First-principles data

Al substituting for Ti (3-fold site) in Ti2MoC2Si in P63mc (1 in 16) was studied in PET-MAD-S 1.6 (machine-learned potential), where its substitutional energy equals 1.88 eV.
Within SOGGA, Mn substituting for Mg (next to 12 Mg) in Mg7Sb in Fm-3m (1 in 28) is found to have a substitutional energy of 1.10 eV.
Cobalt incorporated on the nickel sublattice (Co_Ni) (4-fold site) in Ca2Ni3GaSi4 in C222 (1 in 9) was studied in DFT (PBEsol) (remark: doubtful: it relaxed to a cell whose proportions differ from the given one's by over 8%), where its substitutional energy equals 0.38 eV.
Within DFT (PBEsol), Si substituting for As (site 1 of 3) in B6PAs3Sb2 in P3m1 (1 in 12) is found to have a substitutional energy of 0.46 eV.